{"compound": "orthorhombic Mg5Zn", "space_group": "Pmma", "method": "MACE-MPA-0 (machine-learned potential)", "E_form [eV atom⁻¹]": -0.02}